We ran r²SCAN on ordered Sn₀.₅Ge₀.₅F₃ [No. 225] and found that its G-modulus is 15.5 GPa, its elastic modulus is 42.7 GPa, its Poisson ratio (ν) is 0.38, its ρ is 3.45 g/cm3, its bulk modulus B is 58.4 GPa and its A^U is 13.
We ran r2SCAN+rVV10 on LaAgSnSe₃ [No. 11] and found that its bulk modulus K is 42 GPa.